crystal; space group; system; method; remark; result
Ca-Pt-Cu-Ga compound Ca2Pt3CuGa4; #115; -; optB88-vdW; -; average DOS within approximately ±0.4 eV of the Fermi level 0.487 states/eV per atom
Ba2AlTe4; P21/m; neutral Ba vacancy (8-fold site), 28-atom cell; AM05; doubtful: the cells may differ in a second way, such as a distortion that only some of them made, so their differences needn't come from the stated change; average DOS within approximately ±0.4 eV of the Fermi level 0.592 states/eV per atom
phi-AgIn2; -; molybdenum incorporated on the indium sublattice, 1 in 16; hybrid DFT (HSE06); -; "average DOS within approximately ±0.4 eV of the Fermi level 0.356 states/eV per atom; electron spin polarization in an energy window around EF -2.26 %; total magnetization of the cell 3.351 μB; largest local magnetic moment (spin contribution) 3.223 μB"
Sc4BiSbS2; C2/c; -; r2SCAN+SOC; -; average DOS within approximately ±0.4 eV of the Fermi level 0.484 states/eV per atom
Ir4InSe8; I-4m2; Pt substituting for Ir, 1 in 8; optB88-vdW; -; average DOS within approximately ±0.4 eV of the Fermi level 0.437 states/eV per atom
Mo-Al compound MoAl5; #167; cadmium incorporated on the molybdenum sublattice, 1 in 8; r2SCAN+SOC; -; average DOS within approximately ±0.4 eV of the Fermi level 0.306 states/eV per atom
vanadium gallium carbide (V3GaC2); #194; neutral gallium vacancy, 48-atom cell; BEEF-vdW; -; average DOS within approximately ±0.4 eV of the Fermi level 0.586 states/eV per atom
orthorhombic MnAl6; -; -; r2SCAN+rVV10; -; average DOS within approximately ±0.4 eV of the Fermi level 0.313 states/eV per atom
Ir-Cu-Al compound Ir2Cu3Al5; #12; neutral aluminum vacancy (next to 5 Al, 4 Cu and 2 Ir), 30-atom cell; r2SCAN+D3(BJ); -; average DOS within approximately ±0.4 eV of the Fermi level 0.320 states/eV per atom
Mg-Zr-In compound MgZr9In2; #123; neutral indium vacancy, 24-atom cell; SOGGA11; -; average DOS within approximately ±0.4 eV of the Fermi level 1.131 states/eV per atom
potassium niobium ruthenium oxide (K2NbRuO6); #225; sulfur incorporated on the oxygen sublattice, 1 in 24; DFT (LDA); -; average DOS within approximately ±0.4 eV of the Fermi level 0.475 states/eV per atom
Hf2ZrIrAu2Al3; #38; neutral zirconium vacancy, 36-atom cell; hybrid DFT (HSE06); -; average DOS within approximately ±0.4 eV of the Fermi level 0.423 states/eV per atom